First-principles data

Sn<sub>3</sub>Si<sub>4</sub>Ge<sub>7</sub> in R3m, R3m order with 43% unlike pairs by MACE-MPA-0 (machine-learned potential) => E<sub>f</sub> 0.08 eV/atom
ScAs in F-43m by DFT-PBE => calculated lowest direct band-gap energy E<sub>dir</sub> 1.537 eV
Ba2CaWO6 in Fm-3m by DFT-PBEsol => electron effective mass m* 0.80 m0
Si5GeP8 in Pm, +3% biaxial strain in the (010) plane, other dimensions held by DFT-PBE => calculated E<sub>gap</sub> 0.00 eV
delafossite LaCuO<sub>2</sub> in R-3m, +1.5% biaxial strain in the (0001) plane, other dimensions held by DFT-r2SCAN => calculated E<sub>gap</sub> 2.67 eV
GaInAsBi in P3m1 by RPBE => atomic volume 32.5 Å3/atom
orthorhombic W<sub>2</sub>C, -1.6% uniaxial strain along [001] by PET-OMat-S (machine-learned potential) (remark: without LO-TO splitting) => highest Γ-point phonon frequency 720 1/cm
Fe<sub>9</sub>Co<sub>5</sub>Ni<sub>2</sub> in P4/mmm, -3.6% uniaxial strain along [100], other dimensions held by DFT-PBEsol => magnetic moment per atom 2.09 Bohr magnetons per atom